SCAN gives a neutral Li vacancy (VLi) in NaLiClBr (space group R3m) (28-atom host supercell, chemical potentials taken from the elemental phases) (remark: doubtful: it includes the strain energy of another functional's geometry) a formation energy of 4.61 eV.
vdW-DF predicts that a neutral Ru vacancy (VRu) in RuCuAl4 (space group P4/mmm) (24-atom host supercell, chemical potentials taken from the elemental phases) (remark: doubtful: it includes the strain energy of another functional's geometry) has a formation energy of 1.89 eV.